Task: estimate the r2SCAN meta-GGA result for an O atom (bonded to 4 In; 2.96 Å from the defect) at an O vacancy (charge +2; the missing O was bonded to 3 In and 1 Ga; nearest metals In at 2.2 Å, Ga at 2.2 Å, In at 2.3 Å, In at 2.5 Å and In at 3.3 Å) in amorphous indium-gallium oxide (3:1 In:Ga) (remark: such values missed their lab check; a learned potential made the glass; the structure isn't a minimum in HSE06).
Answer: quadrupole coupling C_Q of ¹⁷O 2.91 MHz and field-gradient asymmetry η 0.80

Q: What does r²SCAN molecular dynamics give for the recoil ejection of AlBr2 from the surface of initially clean Al(111) surface with Br at a coverage of 10.9 × 10¹⁴ cm⁻² (AlBr2 launched as a whole with 1.834 eV along the outward normal, its Al having 2 bonds to surface Br and lying 2.06 Å below the outermost atom, 0.83 nm² surface cell, T = 0 K, single trajectory) (remark: may be off, as the trajectory didn't conserve energy well)?
A: The gain in potential energy (at 39.03 fs) is 0.34 eV, the gain in potential energy (at 89.67 fs) is 0.65 eV, the gain in potential energy (at 179.27 fs) is 0.69 eV, the gain in potential energy (at 522.1 fs) is 0.91 eV, the gain in potential energy (at 1133.74 fs) is 1.00 eV and the gain in potential energy (at 1285.68 fs) is 1.17 eV.